Simulation summary

| formula | functional | remark | ΔE of dissociation at 0 K [eV] |
|---|---|---|---|
| gas-phase dissociation InMe(NMe2)⁻ → In(NMe2)⁻ + CH3 | ωB97M-V//ωB97X-D3(BJ) | not checked against measurements | 2.32 |